Relaxed structures from a DFT study of the etch step (*N)SiF3 + COF2(g) → *N(COF) + SiF4(g) (COF2 breaking the last Si-N back bond; once the site has reacted with 2 HF) on β-Si3N4(0001) with 6.0 F and 6.0 NH per nm²

They can include metastable forms, forms that only their symmetry keeps from distorting, and reference structures, such as a clean host or a free molecule. Many lattices were held, and may come from another functional. Learned potentials proposed many of the starting structures, and made any amorphous part.

A slab (11 F, 29 H, 60 N and 45 Si atoms), relaxed in r2SCAN+rVV10 with the first 60 atoms held:
145
Lattice="13.1581 0 0 -6.5791 11.3953 0 0 0 25" pbc="T T F"
H 10.91 0.98 6
H 6.86 1.36 6
H 1.97 1.46 6
H 4.33 4.77 6
H 0.28 5.16 6
H 8.55 5.26 6
H -2.25 8.57 6
H 6.86 8.96 6
H 1.97 9.06 6
H 4.55 1.87 6.36
H -0.66 2.73 6.36
H 9.27 3 6.36
H -2.03 5.66 6.36
H 5.92 6.52 6.36
H 2.69 6.8 6.36
H 4.55 9.46 6.36
H -0.66 10.32 6.36
H -3.89 10.6 6.36
N 8.77 0 7.2
Si 10.49 0.21 7.2
Si 7.73 1.38 7.2
Si 1.52 2.21 7.2
N -0.2 2.39 7.2
N 4.61 2.43 7.2
N 8.75 2.78 7.2
N 2.19 3.8 7.2
Si 3.91 4.01 7.2
Si 1.15 5.18 7.2
Si 8.1 6.01 7.2
N -1.97 6.22 7.2
N 6.38 6.19 7.2
N 2.17 6.58 7.2
N 8.768 7.6 7.2
Si -2.67 7.81 7.2
Si 7.73 8.98 7.2
Si 1.52 9.8 7.2
N -0.2 9.99 7.2
N 4.61 10.02 7.2
N -4.41 10.38 7.2
N 4.39 0 8.65
N 10.98 1.02 8.65
N 1.97 1.37 8.65
N 6.78 1.41 8.65
Si 5.06 1.59 8.65
Si -1.15 2.42 8.65
Si 9.25 3.59 8.65
N -2.19 3.8 8.65
N 4.41 4.82 8.65
N 0.2 5.2 8.65
N 8.55 5.17 8.65
Si -1.52 5.39 8.65
Si 5.43 6.22 8.65
Si 2.67 7.38 8.65
N 4.39 7.6 8.65
N -2.17 8.62 8.65
N 1.97 8.97 8.65
N 6.78 9 8.65
Si 5.06 9.19 8.65
Si -1.15 10.02 8.65
Si -3.91 11.18 8.65
N 8.769 0.005 10.101
Si 10.485 0.203 10.09
Si 7.737 1.39 10.092
Si 1.501 2.206 10.096
N -0.224 2.395 10.102
N 4.634 2.422 10.107
N 8.757 2.797 10.106
Si 3.912 3.999 10.101
Si 1.161 5.177 10.103
Si 8.092 6.005 10.093
N -1.935 6.219 10.111
N 6.362 6.179 10.104
N 2.173 6.59 10.101
N -4.38 7.589 10.105
Si -2.663 7.799 10.094
Si 7.745 8.975 10.089
Si 1.511 9.814 10.088
N -0.215 9.983 10.104
N 4.624 10.017 10.102
N -4.386 10.369 10.098
N 2.197 3.794 10.151
N 10.947 1.026 11.532
N 2.016 1.337 11.453
N 6.793 1.375 11.539
N 8.579 5.196 11.535
N -2.203 8.627 11.537
N 2.003 9.003 11.527
N 6.801 8.974 11.535
Si 5.074 1.585 11.571
Si -1.168 2.412 11.567
Si 9.25 3.604 11.571
N 4.356 4.838 11.553
N 0.239 5.147 11.567
Si -1.487 5.388 11.579
Si 5.421 6.218 11.567
Si 2.67 7.412 11.553
Si 5.085 9.192 11.565
Si -1.149 9.997 11.575
Si -3.895 11.174 11.566
N -2.187 3.807 11.67
N 4.39 7.605 11.661
N -2.175 11.385 11.688
H 2.124 1.934 12.265
N 4.606 2.505 12.946
N 8.697 2.742 12.944
N 6.456 6.187 12.925
N -1.969 6.3 12.943
N 2.121 6.563 12.927
N -0.131 9.928 12.95
N 4.62 10.1 12.94
Si 10.459 0.226 12.977
Si 7.732 1.351 12.977
N -0.209 2.374 12.989
Si 3.961 4.068 13.032
Si 1.158 5.178 13.025
Si 8.138 6.025 12.975
Si -2.686 7.83 12.981
Si 7.734 8.949 12.982
Si 1.554 9.809 12.979
N -4.463 10.341 12.954
H 0.226 1.469 13.148
N -4.375 7.602 13.136
N 2.19 11.392 13.126
N 2.274 3.924 13.49
H 4.753 2.011 13.821
H -0.772 2.587 13.806
H 9.119 3.039 13.817
H -1.925 5.786 13.816
H 5.997 6.427 13.796
H 2.619 6.812 13.775
H 4.656 9.581 13.809
H -0.598 10.164 13.818
H -3.98 10.595 13.809
F 10.911 1.026 14.282
F 6.77 1.332 14.253
F 4.571 4.894 14.254
F 0.148 5.246 14.255
F 8.62 5.199 14.252
F -2.224 8.671 14.258
F 6.769 8.923 14.254
F 2.07 8.996 14.252
F 2.07 1.362 14.461
Si 2.022 2.906 14.822
F 0.711 3.123 15.655
F 3.232 3.057 15.827

A slab (1 C, 13 F, 29 H, 60 N, 1 O and 45 Si atoms), relaxed in r2SCAN+rVV10 with the first 60 atoms held:
149
Lattice="13.1581 0 0 -6.5791 11.3953 0 0 0 25" pbc="T T F"
H 10.91 0.98 6
H 6.86 1.36 6
H 1.97 1.46 6
H 4.33 4.77 6
H 0.28 5.16 6
H 8.55 5.26 6
H -2.25 8.57 6
H 6.86 8.96 6
H 1.97 9.06 6
H 4.55 1.87 6.36
H -0.66 2.73 6.36
H 9.27 3 6.36
H -2.03 5.66 6.36
H 5.92 6.52 6.36
H 2.69 6.8 6.36
H 4.55 9.46 6.36
H -0.66 10.32 6.36
H -3.89 10.6 6.36
N 8.77 0 7.2
Si 10.49 0.21 7.2
Si 7.73 1.38 7.2
Si 1.52 2.21 7.2
N -0.2 2.39 7.2
N 4.61 2.43 7.2
N 8.75 2.78 7.2
N 2.19 3.8 7.2
Si 3.91 4.01 7.2
Si 1.15 5.18 7.2
Si 8.1 6.01 7.2
N -1.97 6.22 7.2
N 6.38 6.19 7.2
N 2.17 6.58 7.2
N 8.768 7.6 7.2
Si -2.67 7.81 7.2
Si 7.73 8.98 7.2
Si 1.52 9.8 7.2
N -0.2 9.99 7.2
N 4.61 10.02 7.2
N -4.41 10.38 7.2
N 4.39 0 8.65
N 10.98 1.02 8.65
N 1.97 1.37 8.65
N 6.78 1.41 8.65
Si 5.06 1.59 8.65
Si -1.15 2.42 8.65
Si 9.25 3.59 8.65
N -2.19 3.8 8.65
N 4.41 4.82 8.65
N 0.2 5.2 8.65
N 8.55 5.17 8.65
Si -1.52 5.39 8.65
Si 5.43 6.22 8.65
Si 2.67 7.38 8.65
N 4.39 7.6 8.65
N -2.17 8.62 8.65
N 1.97 8.97 8.65
N 6.78 9 8.65
Si 5.06 9.19 8.65
Si -1.15 10.02 8.65
Si -3.91 11.18 8.65
N 8.77 0.007 10.099
Si 10.487 0.202 10.091
Si 7.739 1.392 10.092
Si 1.501 2.207 10.096
N -0.224 2.397 10.103
N 4.634 2.422 10.106
N 8.758 2.799 10.107
Si 3.914 3.999 10.103
Si 1.161 5.178 10.105
Si 8.089 6.004 10.095
N -1.936 6.217 10.112
N 6.36 6.176 10.104
N 2.173 6.59 10.099
N -4.382 7.588 10.104
Si -2.664 7.797 10.094
Si 7.744 8.975 10.09
Si 1.512 9.816 10.087
N -0.214 9.982 10.103
N 4.625 10.017 10.102
N -4.386 10.368 10.096
N 2.198 3.795 10.154
N 10.953 1.02 11.537
N 2.016 1.337 11.452
N 6.793 1.376 11.537
N 8.57 5.195 11.54
Si 2.672 7.418 11.547
N -2.204 8.623 11.536
N 2.002 9.007 11.526
N 6.802 8.982 11.538
Si 5.074 1.577 11.564
Si -1.167 2.41 11.569
Si 9.249 3.606 11.574
N 4.362 4.833 11.56
N 0.242 5.152 11.572
Si -1.485 5.387 11.581
Si 5.421 6.22 11.569
N 4.391 7.606 11.649
Si 5.085 9.192 11.567
Si -1.15 9.994 11.571
Si -3.894 11.174 11.561
N -2.187 3.806 11.672
N -2.175 11.38 11.677
H 2.123 1.929 12.267
N 4.59 2.482 12.938
N 8.697 2.741 12.946
N 6.449 6.205 12.933
N -1.969 6.298 12.945
N 2.127 6.577 12.923
N -0.135 9.932 12.945
N 4.611 10.087 12.946
Si 10.46 0.217 12.98
Si 7.732 1.35 12.977
N -0.204 2.371 12.989
Si 3.965 4.049 13.03
Si 1.165 5.196 13.029
Si 8.13 6.03 12.978
Si -2.686 7.828 12.982
Si 7.737 8.958 12.984
Si 1.548 9.81 12.978
N -4.457 10.348 12.954
H 0.228 1.464 13.146
N -4.376 7.606 13.135
N 2.189 11.392 13.125
N 2.281 3.941 13.505
H 4.729 1.983 13.811
H -0.769 2.581 13.806
H 9.126 3.031 13.817
H -1.929 5.784 13.817
H 6.003 6.556 13.775
H 2.622 6.859 13.763
H 4.606 9.54 13.803
H -0.605 10.157 13.815
H -3.971 10.6 13.807
F 10.911 1.024 14.282
F 6.767 1.334 14.251
F 4.618 4.814 14.276
F 8.622 5.201 14.25
F 0.159 5.266 14.263
F -2.221 8.668 14.258
F 6.784 8.941 14.261
F 2.039 9.001 14.261
F 2.103 1.388 14.49
Si 2.005 2.932 14.841
O 4.36 7.423 15.279
F 0.67 3.123 15.641
F 3.174 3.125 15.89
C 3.954 6.627 16.048
F 2.721 6.163 16.084
F 4.631 6.067 17.014

A slab (1 C, 13 F, 29 H, 60 N, 1 O and 45 Si atoms), relaxed in r2SCAN+rVV10 with the first 60 atoms held:
149
Lattice="13.1581 0 0 -6.5791 11.3953 0 0 0 25" pbc="T T F"
H 10.91 0.98 6
H 6.86 1.36 6
H 1.97 1.46 6
H 4.33 4.77 6
H 0.28 5.16 6
H 8.55 5.26 6
H -2.25 8.57 6
H 6.86 8.96 6
H 1.97 9.06 6
H 4.55 1.87 6.36
H -0.66 2.73 6.36
H 9.27 3 6.36
H -2.03 5.66 6.36
H 5.92 6.52 6.36
H 2.69 6.8 6.36
H 4.55 9.46 6.36
H -0.66 10.32 6.36
H -3.89 10.6 6.36
N 8.77 0 7.2
Si 10.49 0.21 7.2
Si 7.73 1.38 7.2
Si 1.52 2.21 7.2
N -0.2 2.39 7.2
N 4.61 2.43 7.2
N 8.75 2.78 7.2
N 2.19 3.8 7.2
Si 3.91 4.01 7.2
Si 1.15 5.18 7.2
Si 8.1 6.01 7.2
N -1.97 6.22 7.2
N 6.38 6.19 7.2
N 2.17 6.58 7.2
N 8.768 7.6 7.2
Si -2.67 7.81 7.2
Si 7.73 8.98 7.2
Si 1.52 9.8 7.2
N -0.2 9.99 7.2
N 4.61 10.02 7.2
N -4.41 10.38 7.2
N 4.39 0 8.65
N 10.98 1.02 8.65
N 1.97 1.37 8.65
N 6.78 1.41 8.65
Si 5.06 1.59 8.65
Si -1.15 2.42 8.65
Si 9.25 3.59 8.65
N -2.19 3.8 8.65
N 4.41 4.82 8.65
N 0.2 5.2 8.65
N 8.55 5.17 8.65
Si -1.52 5.39 8.65
Si 5.43 6.22 8.65
Si 2.67 7.38 8.65
N 4.39 7.6 8.65
N -2.17 8.62 8.65
N 1.97 8.97 8.65
N 6.78 9 8.65
Si 5.06 9.19 8.65
Si -1.15 10.02 8.65
Si -3.91 11.18 8.65
N 8.77 0.026 10.1
Si 10.49 0.212 10.095
Si 7.731 1.406 10.095
Si 1.503 2.2 10.104
N -0.22 2.408 10.094
N 4.631 2.416 10.09
N 8.749 2.81 10.11
Si 3.934 3.995 10.128
Si 1.168 5.166 10.101
Si 8.088 6.008 10.095
N -1.922 6.216 10.116
N 6.359 6.199 10.103
N 2.17 6.587 10.103
N -4.38 7.588 10.106
Si -2.662 7.794 10.095
Si 7.736 8.969 10.091
Si 1.516 9.836 10.078
N -0.209 9.978 10.097
N 4.62 10.02 10.102
N -4.391 10.353 10.087
N 2.216 3.793 10.189
N 1.994 1.307 11.447
N 10.964 1.037 11.534
N 6.769 1.396 11.534
Si 5.041 1.527 11.523
N 8.562 5.208 11.545
Si 2.628 7.447 11.54
N -2.184 8.599 11.54
N 6.791 8.98 11.54
N 2.015 9.052 11.52
Si -1.161 2.43 11.565
Si 9.237 3.618 11.576
N 4.444 4.811 11.61
N 0.252 5.101 11.567
Si -1.487 5.377 11.584
Si 5.427 6.26 11.572
Si 5.07 9.2 11.574
Si -1.142 9.972 11.564
Si -3.909 11.151 11.554
N -2.185 11.335 11.639
N -2.202 3.813 11.663
N 4.352 7.61 11.656
H 2.174 1.87 12.272
N 4.356 2.354 12.841
N -0.157 2.506 12.94
N 8.674 2.766 12.946
N 6.451 6.284 12.928
N 1.879 6.708 12.894
N -0.127 9.948 12.942
N 4.598 10.108 12.946
Si 10.467 0.252 12.985
Si 7.704 1.381 12.983
Si 1.122 5.216 13.049
Si 8.121 6.046 12.984
N -1.94 6.291 12.96
Si -2.671 7.821 12.991
Si 7.733 8.953 12.992
Si 1.557 9.862 12.967
N -4.463 10.348 12.962
N 8.767 0.043 13.131
Si 4.298 3.999 13.113
N -4.361 7.611 13.139
H 0.397 1.69 13.157
H 4.342 1.79 13.689
H 2.061 7.247 13.734
H -0.637 2.779 13.79
H 9.077 3.072 13.825
H -1.988 5.745 13.813
H 5.975 6.51 13.797
H 4.632 9.586 13.816
H -0.599 10.197 13.805
H -3.979 10.608 13.815
N 2.765 4.423 14.074
F 6.712 1.365 14.224
F 5.412 4.232 14.213
F 2.071 9.041 14.245
F 10.942 1.071 14.263
F 2.022 2.036 14.284
F 0.132 5.03 14.263
F 8.6 5.211 14.254
F -2.199 8.667 14.256
F 6.773 8.936 14.262
O 4.063 6.296 14.743
C 3.096 5.614 14.828
Si 2.609 2.96 15.507
F 2.078 5.981 15.615
F 3.725 1.831 15.791
F 1.251 2.99 16.319
F 3.413 4.03 16.437

A slab (1 C, 13 F, 29 H, 60 N, 1 O and 45 Si atoms), relaxed in r2SCAN+rVV10 with the first 60 atoms held:
149
Lattice="13.1581 0 0 -6.5791 11.3953 0 0 0 25" pbc="T T F"
H 10.91 0.98 6
H 6.86 1.36 6
H 1.97 1.46 6
H 4.33 4.77 6
H 0.28 5.16 6
H 8.55 5.26 6
H -2.25 8.57 6
H 6.86 8.96 6
H 1.97 9.06 6
H 4.55 1.87 6.36
H -0.66 2.73 6.36
H 9.27 3 6.36
H -2.03 5.66 6.36
H 5.92 6.52 6.36
H 2.69 6.8 6.36
H 4.55 9.46 6.36
H -0.66 10.32 6.36
H -3.89 10.6 6.36
N 8.77 0 7.2
Si 10.49 0.21 7.2
Si 7.73 1.38 7.2
Si 1.52 2.21 7.2
N -0.2 2.39 7.2
N 4.61 2.43 7.2
N 8.75 2.78 7.2
N 2.19 3.8 7.2
Si 3.91 4.01 7.2
Si 1.15 5.18 7.2
Si 8.1 6.01 7.2
N -1.97 6.22 7.2
N 6.38 6.19 7.2
N 2.17 6.58 7.2
N 8.768 7.6 7.2
Si -2.67 7.81 7.2
Si 7.73 8.98 7.2
Si 1.52 9.8 7.2
N -0.2 9.99 7.2
N 4.61 10.02 7.2
N -4.41 10.38 7.2
N 4.39 0 8.65
N 10.98 1.02 8.65
N 1.97 1.37 8.65
N 6.78 1.41 8.65
Si 5.06 1.59 8.65
Si -1.15 2.42 8.65
Si 9.25 3.59 8.65
N -2.19 3.8 8.65
N 4.41 4.82 8.65
N 0.2 5.2 8.65
N 8.55 5.17 8.65
Si -1.52 5.39 8.65
Si 5.43 6.22 8.65
Si 2.67 7.38 8.65
N 4.39 7.6 8.65
N -2.17 8.62 8.65
N 1.97 8.97 8.65
N 6.78 9 8.65
Si 5.06 9.19 8.65
Si -1.15 10.02 8.65
Si -3.91 11.18 8.65
N 8.771 0.002 10.096
Si 10.486 0.201 10.09
Si 7.743 1.389 10.089
Si 1.498 2.207 10.098
N -0.226 2.396 10.102
N 4.638 2.425 10.101
N 8.758 2.798 10.106
Si 3.91 3.998 10.103
Si 1.16 5.181 10.105
Si 8.089 6.004 10.095
N -1.94 6.22 10.108
N 6.358 6.174 10.109
N 2.176 6.59 10.102
N 8.774 7.589 10.105
Si -2.666 7.801 10.094
Si 7.744 8.977 10.091
Si 1.51 9.813 10.089
N -0.216 9.979 10.104
N 4.623 10.015 10.103
N -4.386 10.369 10.098
N 2.194 3.796 10.155
N 10.947 1.024 11.531
N 2.019 1.338 11.452
N 6.801 1.369 11.532
N 8.573 5.198 11.539
N -2.207 8.627 11.539
N 1.998 9.001 11.529
N 6.803 8.984 11.54
Si 5.086 1.58 11.555
Si -1.17 2.409 11.569
Si 9.249 3.606 11.572
N 4.346 4.832 11.565
N 0.234 5.169 11.57
Si -1.496 5.389 11.577
Si 5.416 6.212 11.574
Si 2.676 7.416 11.552
Si 5.086 9.194 11.567
Si -1.147 9.995 11.577
Si -3.891 11.177 11.563
N -2.188 3.808 11.667
N 4.394 7.605 11.66
N -2.172 11.384 11.681
H 2.114 1.921 12.275
N 4.638 2.498 12.924
N 8.699 2.743 12.944
N 6.443 6.17 12.939
N -1.991 6.296 12.939
N 2.145 6.559 12.929
N 4.618 10.099 12.94
Si 10.461 0.228 12.979
Si 7.734 1.353 12.977
N -0.205 2.384 12.977
Si 3.96 4.029 13.028
Si 1.128 5.223 13.037
Si 8.13 6.028 12.978
Si -2.696 7.83 12.981
Si 7.731 8.966 12.989
Si 1.553 9.811 12.982
N -0.133 9.932 12.954
N -4.467 10.364 12.963
N -4.387 7.611 13.134
N 2.192 11.393 13.124
H 0.248 1.498 13.177
N 2.241 3.922 13.49
H 4.619 1.934 13.766
H -0.707 2.669 13.81
H 9.127 3.034 13.816
H -1.962 5.778 13.81
H 5.989 6.432 13.806
H 2.636 6.813 13.779
H 4.662 9.586 13.813
H -0.597 10.221 13.809
H -3.929 10.571 13.798
F 2.072 8.993 14.249
F 10.917 1.028 14.279
F 6.782 1.34 14.256
F 4.516 4.826 14.295
F 8.622 5.207 14.255
F 0.12 5.315 14.252
F -2.24 8.666 14.264
F 6.765 8.931 14.259
F 2.544 1.877 14.461
C 1.888 3.119 14.541
F 4.453 0.023 15.227
O 1.165 3.272 15.465
F -4.408 10.889 16.196
Si 3.603 0.006 16.55
F 3.559 1.439 17.156
F -2.308 10.425 17.565

A slab (1 C, 13 F, 29 H, 60 N, 1 O and 45 Si atoms), relaxed in r2SCAN+rVV10 with the first 60 atoms held:
149
Lattice="13.1581 0 0 -6.5791 11.3953 0 0 0 25" pbc="T T F"
H 10.91 0.98 6
H 6.86 1.36 6
H 1.97 1.46 6
H 4.33 4.77 6
H 0.28 5.16 6
H 8.55 5.26 6
H -2.25 8.57 6
H 6.86 8.96 6
H 1.97 9.06 6
H 4.55 1.87 6.36
H -0.66 2.73 6.36
H 9.27 3 6.36
H -2.03 5.66 6.36
H 5.92 6.52 6.36
H 2.69 6.8 6.36
H 4.55 9.46 6.36
H -0.66 10.32 6.36
H -3.89 10.6 6.36
N 8.77 0 7.2
Si 10.49 0.21 7.2
Si 7.73 1.38 7.2
Si 1.52 2.21 7.2
N -0.2 2.39 7.2
N 4.61 2.43 7.2
N 8.75 2.78 7.2
N 2.19 3.8 7.2
Si 3.91 4.01 7.2
Si 1.15 5.18 7.2
Si 8.1 6.01 7.2
N -1.97 6.22 7.2
N 6.38 6.19 7.2
N 2.17 6.58 7.2
N 8.768 7.6 7.2
Si -2.67 7.81 7.2
Si 7.73 8.98 7.2
Si 1.52 9.8 7.2
N -0.2 9.99 7.2
N 4.61 10.02 7.2
N -4.41 10.38 7.2
N 4.39 0 8.65
N 10.98 1.02 8.65
N 1.97 1.37 8.65
N 6.78 1.41 8.65
Si 5.06 1.59 8.65
Si -1.15 2.42 8.65
Si 9.25 3.59 8.65
N -2.19 3.8 8.65
N 4.41 4.82 8.65
N 0.2 5.2 8.65
N 8.55 5.17 8.65
Si -1.52 5.39 8.65
Si 5.43 6.22 8.65
Si 2.67 7.38 8.65
N 4.39 7.6 8.65
N -2.17 8.62 8.65
N 1.97 8.97 8.65
N 6.78 9 8.65
Si 5.06 9.19 8.65
Si -1.15 10.02 8.65
Si -3.91 11.18 8.65
N 8.771 0.007 10.1
Si 10.487 0.203 10.092
Si 7.739 1.392 10.092
Si 1.5 2.207 10.096
N -0.225 2.397 10.104
N 4.634 2.422 10.105
N 8.758 2.799 10.108
Si 3.914 3.999 10.102
Si 1.161 5.178 10.105
Si 8.089 6.004 10.095
N -1.936 6.217 10.112
N 6.361 6.178 10.103
N 2.173 6.591 10.1
N -4.382 7.588 10.105
Si -2.664 7.797 10.094
Si 7.743 8.975 10.09
Si 1.512 9.816 10.088
N -0.214 9.982 10.102
N 4.625 10.017 10.102
N -4.387 10.368 10.096
N 2.198 3.795 10.153
N 10.953 1.02 11.538
N 2.015 1.336 11.452
N 6.794 1.376 11.538
N 8.567 5.195 11.542
Si 2.671 7.418 11.549
N -2.203 8.622 11.537
N 2.001 9.007 11.528
N 6.802 8.983 11.538
Si 5.075 1.576 11.563
Si -1.168 2.411 11.57
Si 9.248 3.607 11.574
N 4.363 4.834 11.558
N 0.242 5.149 11.572
Si -1.485 5.387 11.581
Si 5.42 6.222 11.567
N 4.39 7.607 11.648
Si 5.085 9.193 11.567
Si -1.15 9.993 11.571
Si -3.894 11.174 11.561
N -2.189 3.807 11.672
N -2.175 11.38 11.675
H 2.119 1.928 12.267
N 4.592 2.482 12.937
N 8.696 2.742 12.947
N 6.447 6.212 12.931
N -1.97 6.298 12.945
N 2.124 6.577 12.925
N -0.136 9.934 12.946
N 4.611 10.087 12.947
Si 10.46 0.217 12.982
Si 7.732 1.351 12.978
N -0.207 2.378 12.993
Si 3.969 4.049 13.026
Si 1.165 5.193 13.03
Si 8.127 6.032 12.979
Si -2.687 7.829 12.982
Si 7.738 8.959 12.985
Si 1.548 9.811 12.98
N -4.454 10.347 12.953
N -4.376 7.606 13.137
N 2.189 11.393 13.129
H 0.223 1.472 13.157
N 2.286 3.941 13.502
H 4.748 1.991 13.812
H -0.772 2.595 13.807
H 9.126 3.033 13.818
H -1.933 5.782 13.817
H 6.004 6.581 13.767
H 2.609 6.864 13.77
H 4.601 9.538 13.802
H -0.606 10.162 13.815
H -3.972 10.602 13.807
F 10.913 1.024 14.283
F 6.767 1.335 14.252
F 4.628 4.811 14.27
F 8.611 5.203 14.255
F 0.158 5.26 14.262
F -2.221 8.669 14.259
F 6.786 8.946 14.262
F 2.039 9.002 14.263
F 2.071 1.378 14.477
Si 2.023 2.923 14.833
O 4.39 7.423 15.235
F 0.713 3.145 15.665
F 3.228 3.075 15.847
C 4.072 6.594 16.011
F 2.854 6.117 16.155
F 4.851 6.008 16.878

A slab (1 C, 13 F, 29 H, 60 N, 1 O and 45 Si atoms), relaxed in r2SCAN+rVV10 with the first 60 atoms held:
149
Lattice="13.1581 0 0 -6.5791 11.3953 0 0 0 25" pbc="T T F"
H 10.91 0.98 6
H 6.86 1.36 6
H 1.97 1.46 6
H 4.33 4.77 6
H 0.28 5.16 6
H 8.55 5.26 6
H -2.25 8.57 6
H 6.86 8.96 6
H 1.97 9.06 6
H 4.55 1.87 6.36
H -0.66 2.73 6.36
H 9.27 3 6.36
H -2.03 5.66 6.36
H 5.92 6.52 6.36
H 2.69 6.8 6.36
H 4.55 9.46 6.36
H -0.66 10.32 6.36
H -3.89 10.6 6.36
N 8.77 0 7.2
Si 10.49 0.21 7.2
Si 7.73 1.38 7.2
Si 1.52 2.21 7.2
N -0.2 2.39 7.2
N 4.61 2.43 7.2
N 8.75 2.78 7.2
N 2.19 3.8 7.2
Si 3.91 4.01 7.2
Si 1.15 5.18 7.2
Si 8.1 6.01 7.2
N -1.97 6.22 7.2
N 6.38 6.19 7.2
N 2.17 6.58 7.2
N 8.768 7.6 7.2
Si -2.67 7.81 7.2
Si 7.73 8.98 7.2
Si 1.52 9.8 7.2
N -0.2 9.99 7.2
N 4.61 10.02 7.2
N -4.41 10.38 7.2
N 4.39 0 8.65
N 10.98 1.02 8.65
N 1.97 1.37 8.65
N 6.78 1.41 8.65
Si 5.06 1.59 8.65
Si -1.15 2.42 8.65
Si 9.25 3.59 8.65
N -2.19 3.8 8.65
N 4.41 4.82 8.65
N 0.2 5.2 8.65
N 8.55 5.17 8.65
Si -1.52 5.39 8.65
Si 5.43 6.22 8.65
Si 2.67 7.38 8.65
N 4.39 7.6 8.65
N -2.17 8.62 8.65
N 1.97 8.97 8.65
N 6.78 9 8.65
Si 5.06 9.19 8.65
Si -1.15 10.02 8.65
Si -3.91 11.18 8.65
N 8.771 0.007 10.1
Si 10.487 0.203 10.092
Si 7.739 1.392 10.092
Si 1.501 2.208 10.096
N -0.225 2.397 10.104
N 4.634 2.422 10.105
N 8.758 2.799 10.108
Si 3.914 3.999 10.102
Si 1.161 5.179 10.105
Si 8.089 6.004 10.095
N -1.936 6.217 10.112
N 6.361 6.177 10.102
N 2.173 6.591 10.101
N -4.382 7.588 10.106
Si -2.664 7.797 10.094
Si 7.743 8.975 10.09
Si 1.512 9.816 10.088
N -0.214 9.982 10.102
N 4.625 10.018 10.102
N -4.387 10.368 10.096
N 2.198 3.795 10.154
N 10.953 1.021 11.537
N 2.014 1.336 11.452
N 6.793 1.377 11.537
N 8.566 5.195 11.542
N -2.203 8.622 11.536
N 2 9.007 11.529
N 6.802 8.984 11.539
Si 5.074 1.576 11.562
Si -1.168 2.411 11.569
Si 9.249 3.607 11.574
N 4.365 4.833 11.559
N 0.243 5.152 11.574
Si -1.484 5.388 11.582
Si 5.42 6.222 11.565
Si 2.671 7.418 11.552
N 4.39 7.607 11.648
Si 5.085 9.194 11.567
Si -1.151 9.993 11.57
Si -3.894 11.174 11.56
N -2.188 3.808 11.673
N -2.176 11.38 11.674
H 2.12 1.928 12.267
N 4.589 2.479 12.937
N 8.696 2.743 12.947
N 6.447 6.214 12.929
N -1.971 6.298 12.946
N 2.129 6.577 12.93
N -0.138 9.936 12.945
N 4.61 10.088 12.946
Si 10.459 0.218 12.981
Si 7.732 1.352 12.977
N -0.206 2.376 12.991
Si 3.97 4.048 13.029
Si 1.167 5.195 13.031
Si 8.127 6.032 12.978
Si -2.687 7.829 12.982
Si 7.739 8.96 12.985
Si 1.546 9.812 12.98
N -4.454 10.347 12.953
N -4.376 7.606 13.138
N 2.188 11.394 13.127
H 0.223 1.469 13.153
N 2.286 3.942 13.506
H 4.742 1.987 13.811
H -0.772 2.591 13.806
H 9.125 3.034 13.818
H -1.934 5.782 13.817
H 6.005 6.605 13.755
H 2.633 6.85 13.77
H 4.594 9.537 13.8
H -0.608 10.162 13.814
H -3.969 10.6 13.806
F 10.912 1.025 14.283
F 6.767 1.338 14.252
F 4.633 4.804 14.273
F 8.608 5.204 14.256
F 0.159 5.261 14.263
F -2.222 8.669 14.259
F 6.788 8.945 14.264
F 2.032 9.007 14.265
F 2.077 1.377 14.474
Si 2.017 2.921 14.833
O 4.333 7.449 15.137
F 0.699 3.132 15.656
F 3.212 3.078 15.858
C 4.323 6.66 16.014
F 3.255 6.074 16.499
F 5.369 6.234 16.672
